Simulation summary

Within DD-PBE0 on HSE06 geometries, Pd on Sn's site in rutile SnO2 (P42/mnm) (charge -1, spin 1/2, about C2h symmetry, nucleus: Sn with 6 O at 1.99 to 2.08 Å, 3.72 Å from the atom with the most spin, mean of 2 alike) is found to have a net spin on the atom (in its Voronoi cell) of 0.003 electrons.
Within hybrid DFT (HSE06), the silicon vacancy complexed with sulfur at the carbon position in 4H-SiC (4H polytype, charge -1, spin 1/2, on the hexagonal site of C and the quasi-cubic site of Si, about C1 symmetry, nucleus: Si with 4 C at 1.85 to 1.89 Å, 1.85 Å from the atom with the most spin) is found to have a net spin on the atom (in its Voronoi cell) of 0.016 electrons, a net s spin on the atom (in its PAW sphere) of -0.004 electrons, a net p spin on the atom (in its PAW sphere) of -0.007 electrons and a net d spin on the atom (in its PAW sphere) of 0.013 electrons.
Silver at the hafnium position in ordered Hf0.5Zr0.5O2 (Pc, no. 7) (polar orthorhombic phase, Hf and Zr in alternate (001) planes, charge +1, spin 1, about C1 symmetry, nucleus: Zr with 7 O at 2.02 to 2.26 Å, 4.37 Å from the atom with the most spin) was studied in r2SCAN on HSE06 geometries (remark: a lower, rearranged state exists), where its net spin on the atom (in its Voronoi cell) equals -0.012 electrons.
Fe on Ga's site next to Sn on Ga's site in wurtzite GaN (P63mc) (charge +1, spin 5/2, about Cs symmetry, nucleus: Sn with 4 N at 2.03 to 2.04 Å, part of the defect, 3.24 Å from the atom with the most spin) was studied in hybrid DFT (HSE06), where its net spin on the atom (in its Voronoi cell) equals 0.007 electrons, its net s spin on the atom (in its PAW sphere) equals 0.002 electrons, its net p spin on the atom (in its PAW sphere) equals 0.004 electrons, its net d spin on the atom (in its PAW sphere) equals 0.004 electrons and its net f spin on the atom (in its PAW sphere) equals 0.002 electrons.
Platinum at the aluminum position in wurtzite AlN (P6_3mc, no. 186) (charge 0, spin 3/2, about C3v symmetry, nucleus: Pt with 4 N at 2.09 to 2.10 Å, part of the defect and with the most spin) was studied in PBEsol on HSE06 geometries, where its net spin on the atom (in its Voronoi cell) equals 1.368 electrons.
Within hybrid DFT (HSE06), mercury at the hafnium position in monoclinic HfO2 (charge -3, spin 1/2, about C1 symmetry, nucleus: Hg with 6 O at 2.28 to 2.59 Å, part of the defect and with the most spin) (remark: this charge is never the stable one) is found to have a net spin on the atom (in its Voronoi cell) of 0.456 electrons, a net s spin on the atom (in its PAW sphere) of 0.412 electrons, a net p spin on the atom (in its PAW sphere) of 0.010 electrons and a net d spin on the atom (in its PAW sphere) of 0.004 electrons.
Within hybrid DFT (HSE06), the gallium vacancy complexed with nitrogen at the phosphorus position in 3C-GaP (charge -1, spin 1, about C3v symmetry, nucleus: Ga with 4 P at 2.36 to 2.37 Å, 4.64 Å from the atom with the most spin, mean of 3 alike) is found to have a net spin on the atom (in its Voronoi cell) of -0.001 electrons, a net s spin on the atom (in its PAW sphere) of -0.001 electrons, a net p spin on the atom (in its PAW sphere) of -0.002 electrons and a net d spin on the atom (in its PAW sphere) of 0.001 electrons.
Within PBEsol on HSE06 geometries, nitrogen at the oxygen position complexed with germanium at the lanthanum position in hexagonal La2O3 (charge +1, spin 1/2, on the O site with 4 La at a mean 2.39 Å, about C1 symmetry, nucleus: La with 6 O at 2.35 to 2.75 Å and 1 N at 2.61 Å, 2.61 Å from the atom with the most spin) (remark: this charge is never the stable one) is found to have a net spin on the atom (in its Voronoi cell) of 0.003 electrons.
Within r2SCAN on HSE06 geometries, fluorine at the oxygen position complexed with carbon at the oxygen position in α-Al2O3 (R-3c, no. 167) (charge +1, spin 1, about C1 symmetry, nucleus: F with 2 Al at 1.87 to 1.97 Å, part of the defect, 2.74 Å from the atom with the most spin) (remark: the ground state is unsure) is found to have a net spin on the atom (in its Voronoi cell) of 0.002 electrons.
Within r2SCAN on HSE06 geometries, Se on Si's site in zinc-blende SiGe (F-43m) (an ordered alloy, charge +1, spin 1/2, about Td symmetry, nucleus: Ge with 4 Si at 2.40 Å, 3.78 Å from the atom with the most spin, mean of 12 alike) is found to have a net spin on the atom (in its Voronoi cell) of 0.009 electrons.
Within r2SCAN on HSE06 geometries, hafnium at the yttrium position complexed with calcium at the yttrium position in C-type Y2O3 (charge +1, spin 1/2, on the Y site with 6 O at a mean 2.28 Å and the Y site with 6 O at a mean 2.28 Å, about C1 symmetry, nucleus: O with 4 Y at 2.25 to 2.33 Å, 2.85 Å from the atom with the most spin) is found to have a net spin on the atom (in its Voronoi cell) of 0.083 electrons.
Within PBEsol on HSE06 geometries, interstitial hydrogen complexed with nitrogen at the phosphorus position in zinc-blende InP (charge 0, spin 1/2, about C3v symmetry, nucleus: In with 4 P at 2.55 to 2.56 Å, 4.07 Å from the atom with the most spin, mean of 3 alike) is found to have a net spin on the atom (in its Voronoi cell) of 0.019 electrons.
Within r2SCAN on HSE06 geometries, vanadium at the silicon position in β-Si3N4 (charge -1, spin 1, about Cs symmetry, nucleus: Si with 4 N at 1.67 to 1.75 Å, 2.96 Å from the atom with the most spin, mean of 2 alike) is found to have a net spin on the atom (in its Voronoi cell) of 0.010 electrons.
Within hybrid DFT (HSE06), nitrogen at the oxygen position in zircon (ZrSiO4) (charge +2, spin 1/2, about C1 symmetry, nucleus: Si with 4 O at 1.60 to 1.78 Å, 2.58 Å from the atom with the most spin) (remark: a lower, rearranged state exists) is found to have a net spin on the atom (in its Voronoi cell) of 0.011 electrons, a net s spin on the atom (in its PAW sphere) of 0.003 electrons, a net p spin on the atom (in its PAW sphere) of 0.008 electrons and a net d spin on the atom (in its PAW sphere) of 0.003 electrons.
Within hybrid DFT (HSE06), Bi on Hf's site in HfSiO4 (I41/amd) (charge 0, spin 1/2, about D2d symmetry, nucleus: Si with 4 O at 1.62 to 1.63 Å, 3.03 Å from the atom with the most spin, mean of 2 alike) is found to have a net spin on the atom (in its Voronoi cell) of 0.004 electrons, a net s spin on the atom (in its PAW sphere) of -0.001 electrons, a net p spin on the atom (in its PAW sphere) of -0.001 electrons and a net d spin on the atom (in its PAW sphere) of 0.004 electrons.
Within hybrid DFT (HSE06), Bi on Ge's site next to P on Ge's site in diamond-cubic Ge (Fd-3m) (at the measured lattice, charge +1, spin 1/2, about Cs symmetry, nucleus: Ge with 4 Ge at 2.44 to 2.45 Å, 10.46 Å from the atom with the most spin, mean of 2 alike) (remark: this charge is never the stable one) is found to have a net spin on the atom (in its Voronoi cell) of 0.011 electrons, a net s spin on the atom (in its PAW sphere) of 0.003 electrons and a net p spin on the atom (in its PAW sphere) of 0.003 electrons.
Interstitial hydrogen complexed with a substitutional silver dopant in diamond cubic Si (Fd-3m, no. 227) (charge 0, spin 1, about C3v symmetry, nucleus: Si with 4 Si at 2.34 to 2.36 Å, 5.81 Å from the atom with the most spin, mean of 3 alike) was studied in DD-PBE0 on HSE06 geometries (remark: not fully relaxed), where its net spin on the atom (in its Voronoi cell) equals 0.011 electrons.
Within PBEsol on HSE06 geometries, osmium at the titanium position in rutile TiO2 (P4_2/mnm, no. 136) (charge 0, spin 1, about D2h symmetry, nucleus: Os with 6 O at 1.95 to 2.01 Å, part of the defect and with the most spin) is found to have a net spin on the atom (in its Voronoi cell) of 1.215 electrons.
Within PBEsol on HSE06 geometries, platinum at the gallium position in ZB GaAs (charge 0, spin 3/2, about Td symmetry, nucleus: Ga with 4 As at 2.45 to 2.46 Å, 3.99 Å from the atom with the most spin, mean of 12 alike) (remark: the ground state is unsure) is found to have a net spin on the atom (in its Voronoi cell) of 0.029 electrons.
Mo on In's site next to Si on In's site in bixbyite In2O3 (Ia-3) (charge +2, spin 1, on the In site with 6 O at a mean 2.19 Å and the In site with 6 O at a mean 2.19 Å, about C1 symmetry, nucleus: Mo with 6 O at 1.92 to 2.27 Å, part of the defect and with the most spin) was studied in PBEsol on HSE06 geometries, where its net spin on the atom (in its Voronoi cell) equals 1.174 electrons.
The germanium–vacancy pair in cubic diamond (C) (charge -1, spin 1/2, about C2h symmetry, nucleus: C with 4 C at 1.53 to 1.55 Å, 2.44 Å from the atom with the most spin, mean of 4 alike) was studied in r2SCAN on HSE06 geometries, where its net spin on the atom (in its Voronoi cell) equals 0.013 electrons.
Chromium at the silicon position in sinoite (Si2N2O) (charge +1, spin 1/2, about C1 symmetry, nucleus: Cr with 1 O at 1.70 Å and 3 N at 1.75 to 1.77 Å, part of the defect and with the most spin) was studied in DD-PBE0 on HSE06 geometries, where its net spin on the atom (in its Voronoi cell) equals 1.173 electrons.